LiRu$_6$P$_4$ (P$\bar{6}$m2), (10$\bar{1}$1) surface by r2SCAN => surface energy 1.81 J m-2
Zr$_4$Ga$_2$S (Pbam), (101) surface by r2SCAN => surface energy 1.10 J m-2
Ca$_3$Ga$_2$Ge$_4$O$_{14}$ (C2), (20$\bar{1}$) surface by r2SCAN => surface energy 1.11 J m-2
TaSb$_3$O$_7$ (P$\bar{1}$), (011) surface by r²SCAN+rVV10 => surface energy 0.48 J m-2
CaTi$_2$SnO$_6$ (Amm2), (011) surface by r2SCAN => surface energy 0.95 J m-2
Cs$_2$BeO$_2$ (P2$_1$/c), (011) surface by r²SCAN+rVV10 => surface energy 0.29 J m-2
In$_2$(CN$_2$)$_3$ (R$\bar{3}$c), (10$\bar{1}$1) surface by r2SCAN => surface energy 0.67 J m-2
SrSi4O9 (P321), (10-10) surface by r2SCAN => surface energy 1.35 J m-2
Cs$_2$SiS$_3$ (C2/m), (010) surface by r²SCAN+rVV10 => surface energy 0.25 J m-2
Zr6ON2 (Pnnm), (013) surface by r2SCAN => surface energy 2.45 J m-2
CaRhBi (Pnma), (101) surface by r²SCAN+rVV10 => surface energy 0.94 J m-2
Mg$_2$HgZnS$_4$ (I$\bar{4}$2m), (102) surface by r2SCAN => surface energy 0.53 J m-2
Ta$_3$Zn$_2$N (P4$_1$32), (111) surface by r2SCAN => surface energy 2.64 J m-2
Ba$_5$Bi$_2$O$_2$ (P4/mmm), (112) surface by r²SCAN+rVV10 => surface energy 0.59 J m-2
Mg$_2$ScSbO$_6$ (R3), (2$\bar{1}$$\bar{1}$6) surface by r2SCAN => surface energy 1.72 J m-2
TlFeBr$_3$ (Pnma), (010) surface by r²SCAN+rVV10 => surface energy 0.32 J m-2
Si$_2$BAs (I$\bar{4}$2d), (110) surface by r²SCAN+rVV10 => surface energy 1.84 J m-2
InSbTe (Pnma), (401) surface by r²SCAN+rVV10 => surface energy 0.51 J m-2
NiPt3Si4 (P21/m), (210) surface, no spin by r2SCAN => surface energy 1.42 J m-2
Zn$_3$Al$_2$Te$_6$ (C2), (11$\bar{1}$) surface by r²SCAN+rVV10 => surface energy 0.53 J m-2
Mn$_3$Co$_4$Ga (I4/mmm), (110) surface by r2SCAN => surface energy 2.08 J m-2
MgAlBO$_4$ (Pnma), (110) surface by r2SCAN => surface energy 1.56 J m-2
La$_3$ZrPd$_{12}$ (P4/mmm), (114) surface by r2SCAN => surface energy 1.34 J m-2
Hf$_2$Si (I4/mcm), (001) surface by r²SCAN+rVV10 => surface energy 2.63 J m-2
LiGaGe$_2$Se$_6$ (Cc), (010) surface by r2SCAN (remark: perhaps lowered by a distortion) => surface energy 0.40 J m-2
Hf$_2$BC (Cmcm), (111) surface by r2SCAN => surface energy 2.13 J m-2
BiInO$_2$ (P6$_3$/mmc), (21$\bar{3}$0) surface by r²SCAN+rVV10 => surface energy 1.02 J m-2
Mg3HgO4 (Cm), (31-3) surface by r2SCAN => surface energy 1.08 J m-2
ThUC$_2$ (R$\bar{3}$m), (10$\bar{1}$7) surface by r2SCAN => surface energy 1.46 J m-2
Sn2P2S6 (P21/c), (012) surface by r²SCAN+rVV10 => surface energy 0.28 J m-2
cubic BSb, (210) surface by r2SCAN (remark: may be polar) => surface energy 1.31 J m-2
CsDyCdTe$_3$ (Cmcm), (130) surface by r2SCAN => surface energy 0.28 J m-2